Calculated properties

La2 Na3 Np1 Se6 (space group C2/m, #12) | r2SCAN+rVV10 | average volume per atom 27.6 A^3/atom
Cu1 Sn7 Zr10 (space group P-31m, #162) | r²SCAN | average volume per atom 21.7 A^3/atom